Simulation summary

compound	space group	case	functional	remark	result
Ga6Cu5ScSi	P1, no. 1	pair arrangement: intermediate	DFT-HSE06	-	density of states within about 0.4 eV of the Fermi level 0.212 states/eV per atom
PdPt4MgSb	P4/mmm, no. 123	neutral point defect Pd_Sb, periodic cell with 28 atoms	DFT-HSE06	-	density of states within about 0.4 eV of the Fermi level 0.525 states/eV per atom
Ga4InPt3Ca2	C222, no. 21	point defect Ge_Ga (site 1 of 3), 1 in every 12 substituted	DFT-HSE06	doubtful: it includes the strain energy of another functional's geometry	substitution energy 0.31 eV
Sr2OsH6	Fm-3m	La substituting for Sr, 1 in 8	r2SCAN+D3(BJ)-ATM	-	theoretical widest gap near the Fermi level 2.686 eV; theoretical gap between filled and empty levels 0.000 eV
GaPd7As2	I4/mmm, no. 139	neutral point defect V_As, periodic cell with 30 atoms	MS1	-	density of states within about 0.4 eV of the Fermi level 0.389 states/eV per atom
RuMoGe4	P21/m, no. 11	(010) surface plane, 5.2 Å slab	DFT-PBEsol	-	density of states within about 0.2 eV of the Fermi level 0.520 states/eV per atom
chromium tetraphosphide	-	(001) thin film, approx. thickness 11 Å, Sb instead of the outermost P	PBEsol+DMFT	-	largest lasting moment of a d shell in the paramagnet 1.278 μB; largest instantaneous moment of a d shell 2.291 μB; mass enhancement of the quasiparticles 1.937
CdPd5P	P4/mmm, no. 123	point defect Se_P, 1 in every 4 substituted	DFT (LDA)	doubtful: it includes the strain energy of another functional's geometry	substitution energy 1.35 eV
Al3Pt4Sc	R-3m, no. 166	neutral point defect V_Sc, periodic cell with 32 atoms	DFT-PBEsol	-	density of states within about 0.4 eV of the Fermi level 0.346 states/eV per atom
CoFe6Ge	R-3m, no. 166	neutral point defect Ge_Co, periodic cell with 32 atoms	DFT-r2SCAN	doubtful	net spin moment of the cell 67.84 μB
AgKCl3	C2/c, no. 15	neutral point defect V_Cl (2-fold site), periodic cell with 30 atoms	DFT-PBEsol	doubtful	theoretical widest gap near the Fermi level 2.425 eV
UPS	P4/nmm	(100) surface, 5.6 Å film	PBEsol+D4	-	work function 3.61 eV